{"formula": "La7K4Cl25", "sg": "Pm", "xc": "DFT-r2SCAN", "ΔEf [eV per atom]": -2.7}
{"formula": "FeMn2AgS4", "sg": "I-42m", "xc": "DFT-HSE06", "ΔEf [eV per atom]": -0.9}
{"formula": "KSb2", "sg": "C2/m", "xc": "r2SCAN+rVV10", "ΔEf [eV per atom]": -0.4}
{"formula": "cubic CrRbF3", "xc": "DFT-r2SCAN", "ΔEf [eV per atom]": -2.9}